Simulation summary

DFT-r2SCAN predicts that an interstitial N atom in silver (No. 225) (most stable site, N next to 6 Ag) (remark: rough, from a coarse k-mesh) has a relaxation volume of 8.1 Å^3.

DFT-r2SCAN predicts that Ag on the Ga site in gallium arsenide (in its lowest form at each charge) has a relaxation volume ΔV_rel of the 0 charge state of 5.1 Å^3, a slope of the defect formation energy versus biaxial strain in the (001) plane (tensile positive) for charge state 0 of -27 meV/%, a minimum ∂E_form/∂ε over orientations, uniaxial tension along [110] with lateral relaxation, charge state 0 of -13 meV/% and a strain derivative of the defect formation energy for uniaxial stress along [110] (tensile strain positive), charge state 0, maximum over defect orientations of -13 meV/%.

DFT-r2SCAN predicts that an interstitial Mo atom in 3C-silicon carbide (No. 216) (in the lowest form on its migration path) (remark: not checked against measurements) has a relaxation volume ΔV_rel of the 0 charge state of 19.1 Å^3.

DFT-HSE06 gives a C–Si defect pair (C_Al–Si_Al) in corundum (alumina) (in its lowest form at each charge) (remark: not checked against measurements) a relaxation volume ΔV_rel of the 0 charge state of -3.2 Å^3, a slope of the defect formation energy versus biaxial strain in the (001) plane (tensile positive) for charge state 0 of 170 meV/% and a ∂E_form/∂ε for [100] uniaxial loading with free lateral relaxation, tensile strain positive, charge 0 of 60 meV/%.

DFT-HSE06 predicts that Mn on Ga's site next to Si on Ga's site in wurtzite GaN (P63mc) (in its lowest form at each charge) (remark: not checked against measurements) has a ΔV_rel (q = +1, EF = EV) of -3.7 Å^3, an Ω_rel for q = +1 with EF at the conduction-band minimum of 2.4 Å^3, a sensitivity of the defect formation energy to biaxial tensile strain in the (001) plane, charge state +1, electron chemical potential at the VBM of 21 meV/%, a dE_f/dε for uniaxial stress ∥ [100] (ε > 0 in tension, q = +1, EF = E_VBM, min. over orientations) of -17 meV/% and a max. dE_f/dε over orientations (uniaxial stress ∥ [100], tensile ε > 0, q = +1, EF = E_VBM) of 19 meV/%.

DFT-PBEsol predicts that an interstitial Sb atom in cubic yttrium oxide (in the lowest form on its migration path) (remark: a rival form or path lies close; not checked against measurements) has a ΔV_rel (q = -1, EF = EV) of 27.3 Å^3 and an Ω_rel for q = -1 with EF at the conduction-band minimum of 23.2 Å^3.

DFT-r2SCAN gives a N–Si defect pair (N_O–Si_La) in A-lanthanum oxide (in its lowest form at each charge) (remark: not checked against measurements) a ΔV_rel (q = -2, EF = EV) of 6.4 Å^3, an Ω_rel for q = -2 with EF at the conduction-band minimum of 5.9 Å^3, a sensitivity of the defect formation energy to biaxial tensile strain in the (001) plane, charge state -2, electron chemical potential at the VBM of -90 meV/%, a dE_f/dε for uniaxial stress ∥ [100] (ε > 0 in tension, q = -2, EF = E_VBM, min. over orientations) of -29 meV/% and a max. dE_f/dε over orientations (uniaxial stress ∥ [100], tensile ε > 0, q = -2, EF = E_VBM) of -9 meV/%.

HSEsol gives Sc on Al's site in rhombohedral LaAlO3 (R-3c) (in its lowest form at each charge) (remark: rough, as the host's stress is far from linear; not checked against measurements) a relaxation volume ΔV_rel of the 0 charge state of 12.2 Å^3, a slope of the defect formation energy versus biaxial strain in the (001) plane (tensile positive) for charge state 0 of -270 meV/% and a ∂E_form/∂ε for [100] uniaxial loading with free lateral relaxation, tensile strain positive, charge 0 of -50 meV/%.

DFT-HSE06 predicts that an As–S defect pair (As_Si–S_O) in alpha-quartz silica (No. 154) (in its lowest form at each charge) (remark: not checked against measurements) has a ΔV_rel (q = -1, EF = EV) of 31.9 Å^3, an Ω_rel for q = -1 with EF at the conduction-band minimum of 15.0 Å^3, a sensitivity of the defect formation energy to biaxial tensile strain in the (001) plane, charge state -1, electron chemical potential at the VBM of -132 meV/%, a dE_f/dε for uniaxial stress ∥ [100] (ε > 0 in tension, q = -1, EF = E_VBM, min. over orientations) of -103 meV/% and a max. dE_f/dε over orientations (uniaxial stress ∥ [100], tensile ε > 0, q = -1, EF = E_VBM) of -18 meV/%.

DFT-HSE06 predicts that a S–S defect pair (S_N–S_N) in aluminum nitride (in its lowest form at each charge) (remark: not checked against measurements) has a ΔV_rel (q = -1, EF = EV) of 31.7 Å^3, an Ω_rel for q = -1 with EF at the conduction-band minimum of 24.7 Å^3, a sensitivity of the defect formation energy to biaxial tensile strain in the (001) plane, charge state -1, electron chemical potential at the VBM of -633 meV/%, a dE_f/dε for uniaxial stress ∥ [100] (ε > 0 in tension, q = -1, EF = E_VBM, min. over orientations) of -241 meV/% and a max. dE_f/dε over orientations (uniaxial stress ∥ [100], tensile ε > 0, q = -1, EF = E_VBM) of -192 meV/%.

DFT-HSE06 predicts that a Ta–vacancy defect pair (Ta_Hf–V_Hf) in ordered Hf0.5Zr0.5O2 (No. 7) (an ordered alloy, in its lowest form at each charge) (remark: not checked against measurements) has a ΔV_rel (q = -1, EF = EV) of 0.0 Å^3, an Ω_rel for q = -1 with EF at the conduction-band minimum of -1.8 Å^3, a sensitivity of the defect formation energy to biaxial tensile strain in the (001) plane, charge state -1, electron chemical potential at the VBM of 91 meV/% and a dE^f/dε under [100] uniaxial tension, charge state -1, EF = EV of 81 meV/%.

DFT-HSE06 predicts that a Zn–Ga defect pair (Zn_Ga–Ga_i) in β-gallium oxide (No. 12) (in its lowest form at each charge) (remark: not checked against measurements) has a ΔV_rel (q = +2, EF = EV) of 15.4 Å^3, an Ω_rel for q = +2 with EF at the conduction-band minimum of 30.2 Å^3, a sensitivity of the defect formation energy to biaxial tensile strain in the (001) plane, charge state +2, electron chemical potential at the VBM of -199 meV/% and a dE^f/dε under [100] uniaxial tension, charge state +2, EF = EV of -113 meV/%.

DFT-r2SCAN predicts that interstitial Mo in alpha-quartz GeO2 (P3121) (in the lowest form on its migration path) (remark: a rival form or path lies close; not checked against measurements) has a ΔV_rel (q = +2, EF = EV) of 24.3 Å^3 and an Ω_rel for q = +2 with EF at the conduction-band minimum of 37.6 Å^3.

DFT-PBEsol predicts that an interstitial N atom in tetragonal rutile tin dioxide (in the lowest form on its migration path) (remark: a rival form or path lies close; not checked against measurements) has a ΔV_rel (q = +1, EF = EV) of 9.1 Å^3 and an Ω_rel for q = +1 with EF at the conduction-band minimum of 17.7 Å^3.

DFT-HSE06 gives a C–Ta defect pair (C_O–Ta_Zr) in baddeleyite (zirconia) (in its lowest form at each charge) (remark: not checked against measurements) a ΔV_rel (q = -1, EF = EV) of 1.0 Å^3, an Ω_rel for q = -1 with EF at the conduction-band minimum of 1.6 Å^3, a sensitivity of the defect formation energy to biaxial tensile strain in the (001) plane, charge state -1, electron chemical potential at the VBM of -27 meV/% and a dE^f/dε under [100] uniaxial tension, charge state -1, EF = EV of -42 meV/%.

DFT-r2SCAN predicts that an interstitial Br atom in iridium monosilicide (No. 62) (most stable site, Br takes a site of Si and pushes that atom out, Br next to 6 Ir and 3 Si, host Si displaced off the lattice sites) (remark: rough, from a coarse k-mesh) has a relaxation volume of 23.8 Å^3.